DFT results

DFT-r2SCAN run on YPd4Ga8 [I4/mmm, no. 139] finished: width of hyperbolic range = 0.00 eV, mean interband ε2 from 800 to 2500 nm = 39